First-principles data

Q: What does LAK on r2SCAN geometries give for an H atom (neighbours In at 1.77 Å (which has 5 O), In at 2.18 Å (5 O); nearest O at 2.21 and 2.58 Å) at interstitial H (charge -1; as H on metal; nearest metals In at 1.8 Å, In at 2.2 Å, In at 2.5 Å, In at 3.0 Å and In at 3.1 Å) in a-InGaO (In:Ga = 3:1) (remark: such values missed their lab check, which had only other elements; a learned potential made the glass; usually not the lowest form at this charge)?
A: The quadrupole coupling C_Q of ²H is 0.047 MHz and the field-gradient asymmetry η is 0.30.

Q: What does r2SCAN+rVV10 give for one Au atom on free-standing monolayer h-BN with a 21.8° tilt boundary of pentagons and heptagons, with N-N bonds (at the transition state for passing through)?
A: The height above the sheet's mid-plane is 1.01 Å, the Bader charge of Au is 0.30 e, the Hirshfeld moment of Au is 0.20 μB, the net spin moment is 1 μB, the shortest Au-N distance is 2.01 Å and the shortest Au-B distance is 2.11 Å.

Task: estimate the rev-vdW-DF2//r2SCAN+rVV10 result for H2 adsorbed on amorphous Si3N4 with 4.3 NH2 and 4.3 NH per nm², carrying the product of Mo(PhEt)2 → Mo(PhEt)* + PhEt (1.16 nm² supercell) (remark: not checked against measurements; one patch of a glass that a learned potential made; the precursor's own reaction is doubtful; the slab has a lower form).
Answer: molecular adsorption energy (negative if bound) -0.12 eV

Task: estimate the HSE06 at r2SCAN's lattice result for a N interstitial (N_i) in ordered Hf0.5Zr0.5O2 in Pc, no. 7 (polar orthorhombic phase, Hf and Zr in alternate (001) planes, charge 0, at a 3-fold site of O, C1 symmetry, local vibrational mode: the only one, mainly a stretch of O-N) (remark: its lab check passed, but had no case like this).
Answer: harmonic wavenumber 1223 cm-1

Task: estimate the RPBE//rev-vdW-DF2 result for the reaction RuH(PF3)4* → RuH(PF3)3* + PF3* on Ru/Si-terminated CsCl-type RuSi(110) (remark: no saddle was found on the path).
Answer: energy of the proposed path's top above the adsorbed reactant 0.28 eV

Task: estimate the HSE06-D3(BJ)//r2SCAN+rVV10 with a ωB97M-V cluster correction result for the etch step (*O)3Si(OCH3) + HCl(g) → (*O)3SiCl + CH3OH(g) (HCl replacing OCH3) on OH-terminated SiO2(101) (α-cristobalite, single silanols, 4.9 OH nm⁻²) (1.63 nm² surface cell) (remark: not checked against measurements).
Answer: adsorption energy before reaction (negative if bound) -0.40 eV, reaction energy (from the separated reactants to the separated products) 0.23 eV, reaction energy (from the separated reactants to the adsorbed products, before desorption) -0.05 eV and desorption energy of the gaseous product 0.28 eV

Task: estimate the r2SCAN+rVV10 result for the reaction H* + H* → H2(g) (recombinative desorption) with one atom from each of two neighbouring top atoms that aren't dimerised (GeH-H and SnH-H) on H-covered Ge(001)-2×1 (2.56 nm² surface cell) (remark: this method missed its lab check on barriers; a lower path may exist).
Answer: activation barrier 1.67 eV and reverse barrier (from the adsorbed products) 1.97 eV

Task: estimate the r2SCAN meta-GGA result for an In atom (bonded to 6 O; 3.88 Å from the defect) at an O vacancy (charge 0; the missing O was bonded to 1 Ga and 2 Zn; nearest metals Ga at 1.4 Å, Zn at 1.8 Å, Zn at 1.9 Å, Ga at 2.9 Å and Ga at 3.0 Å) in amorphous InGaZnO4 quenched at 3 K/ps (remark: such values missed their lab check, which had only other elements; a learned potential made the glass).
Answer: quadrupole coupling C_Q of ¹¹⁵In 186 MHz and field-gradient asymmetry η 0.81

Q: What does r2SCAN meta-GGA give for Mn interstitial migration in baddeleyite-type hafnium oxide (path: the lowest for long-range travel within one plane, charge +3) (remark: a rival form or path lies close; not checked against measurements)?
A: The migration volume (positive if pressure raises the barrier) is 17.6 Å³.

Q: What does harmonic transition-state theory on optB88-vdW//rev-vdW-DF2 give for the surface reaction NH3_ads + I_ads → NH2_ads + HI_ads on Al-terminated Al3Ti(110) (remark: the same calculation in rev-vdW-DF2 missed its lab check on barriers; a lower minimum lies just before the saddle)?
A: The log10 of the forward rate constant in s⁻¹ (200 °C, per site at unit coverages) is -1.8, the log10 of the forward rate constant in s⁻¹ (300 °C, per site at unit coverages) is 0.6 and the log10 of the forward rate constant in s⁻¹ (400 °C, per site at unit coverages) is 2.2.

Q: What does B3LYP-D4/C-PCM give for the first transition state in the aqueous cleavage of the Hf-O bond of Hf(OH)3-OAl(OH)2(H2O) (a cluster model of doped or mixed HfO2) by HF with H3O⁺ (3 further explicit waters, etchant at 1 mol/L, its parts already together, a path on which the metal first binds the new group; at this point: Hf-F forms)?
A: The Hf-O distance (bond to the leaving group) is 2.127 Å, the magnitude of the imaginary frequency is 126 cm-1, the Hf-F distance (forming bond) is 2.956 Å and the angle between the forming bond and the bond to the leaving group is 141 degrees.

Task: estimate the transition-state theory on RPBE with r2SCAN+rVV10's prefactor result for a single Cu adatom at a B step (with a triangular microfacet) of Al(111) (remark: the same calculation in r2SCAN+rVV10 missed its lab check on barriers; only a scale, as the barrier is under 3 kT).
Answer: rate per path of hopping on the terrace (25 °C) 5.1e+11 s⁻¹, rate per path of hopping on the terrace (100 °C) 7.2e+11 s⁻¹, rate per path of hopping on the terrace (250 °C) 1.1e+12 s⁻¹ and rate per path of hopping on the terrace (400 °C) 1.3e+12 s⁻¹

Task: estimate the HSE06 ΔSCF on HSE06+D3(BJ) geometries result for a Hf atom (bonded to 8 O at 1.93 to 2.74 Å; 1.9 Å from the defect's centre; 2.9 Å into the amorphous HfO2 from the interface) at an O dangling bond (backed by two Hf) (charge -1; 1.5 Å into the amorphous HfO2 from the interface) in a stack of amorphous HfO2 on monolayer WSe2 (remark: atoms' shifts narrowly missed their lab check; one small model of the interface; the frozen core made Hf's shifts 21% too large in test molecules).
Answer: core-level Hf 4f binding-energy shift (relative to the mean line inside the amorphous HfO2 without the defect) 0.10 eV

Q: What does PBEsol ΔSCF on HSE06 geometries give for a Si atom (bonded to 4 O at 1.60 to 1.65 Å; 4.8 Å from the defect's centre; 3.0 Å into the amorphous SiO2 from the interface) at interstitial H (charge +1; 4.8 Å into the amorphous SiO2 from the interface) in a stack of SiO2 on Si0.5Ge0.5(001) strained to Si (remark: atoms' shifts narrowly missed their lab check; one small model of the interface; the alloy is an ordered stand-in; the frozen core made Si's shifts 12% too large in test molecules; includes this model's interface dipole)?
A: The core-level Si 2p binding-energy shift (relative to the mean line inside the Si0.5Ge0.5 without the defect) is 4.17 eV, the initial-state part of the Si 2p shift (relative to the mean line inside the Si0.5Ge0.5 without the defect) is 2.00 eV and the final-state (screening) part of the Si 2p shift (relative to the mean line inside the Si0.5Ge0.5 without the defect) is 2.17 eV.

Task: estimate the r2SCAN+rVV10 result for polar orthorhombic (Pca21) ZrO2 with Ga on 6.25% of the cation sites and compensating vacancies on 1.56% of the O sites ((111) film at 0% biaxial strain, one quasi-random Zr30Ga2O63 cell, single domain, axis 1 the long one and 3 along the polarization as counted from fluorite) (remark: not checked against measurements).
Answer: elastic constant C44 71 GPa, elastic constant C55 61 GPa and elastic constant C66 98 GPa

Q: What does r2SCAN on r2SCAN+rVV10 geometries give for one Xe atom in low-k organosilicate glass (SiCOH) with a 1:1 CH3:Si ratio (Si22C22O33H66 supercell) (site of lowest insertion energy in one supercell, nearest atom of the unperturbed glass 2.68 Å from its center, tightest contact Xe–H 3.07 Å) (remark: not checked against measurements; the glass is a bond-switching model)?
A: The solution energy (from the free gas, negative if bound) is 0.01 eV.

Q: What does r2SCAN meta-GGA give for the Σ19 (331) symmetric tilt boundary about [1-10] in NiAl with the CsCl structure (remark: not checked against measurements; a lower structure may exist)?
A: The work of separation is 2.70 J/m².

Task: estimate the ωB97X-D3(BJ) result for the gas-phase ligand exchange Ir(acac)(CO)2 + AlI3 → IrI(CO)2 + Al(acac)I2 (acac: acetylacetonate).
Answer: reaction entropy at 298 K and 1 bar 22.7 J/(mol K) and zero-point contribution to the reaction enthalpy -1.2 kJ/mol

Task: estimate the HSE06 on r2SCAN+rVV10 geometries result for KTaO3 crystallized in a perovskite lattice ((001) film at +1% biaxial strain, space group Amm2) (remark: not checked against measurements).
Answer: computed band gap 3.65 eV

Task: estimate the r2SCAN+rVV10 result for the band of the bend of SiH bonded to three Si (24 modes per cell) on hydrogen-terminated silicon (110) with one hydrogen atom on every surface atom (cell area 1.3 nm²) (remark: not checked against measurements; this method's intensities are noisy on Si and Ge, and weak ones by twofold or more).
Answer: infrared intensity (per cell, field normal to the surface) 9.6 km/mol

Q: What does r2SCAN on HSE06 geometries give for the B–N complex (B_Ga–N_i) in wurtzite gallium nitride (charge 0, spin 1/2, about Cs symmetry, nucleus: N with 1 N at 1.35 Å and 3 Ga at 1.94 to 2.01 Å, 1.35 Å from the atom with the most spin)?
A: The quadrupole coupling eQVzz/h of ¹⁴N is -2.76 MHz and the net spin on the atom (in its Voronoi cell) is 0.223 electrons.

Task: estimate the r2SCAN meta-GGA result for a suspended (10-10)-oriented film, 1.78 nm in thickness, of tantalum nitride in P-6m2, no. 187 (14 atomic planes, top and bottom surfaces differ, upper one terminated by Ta).
Answer: density of states at the Fermi level 0.259 states/(eV atom)

Q: What does r2SCAN+rVV10 give for polar orthorhombic (Pca21) ZrO2 with La on 3.12% of the cation sites and F on 1.56% of the anion sites (stress-free, one quasi-random Zr31LaO63F cell, uniform polarization reversal through the tetragonal structure)?
A: The volume per cation site (at the transition state) is 34.37 Å³ and the computed band gap (at the transition state) is 4.66 eV.

Q: What does RPBE give for Pd in Fm-3m?
A: The change in relaxed volume from rev-vdW-DF2's is 5.2 %.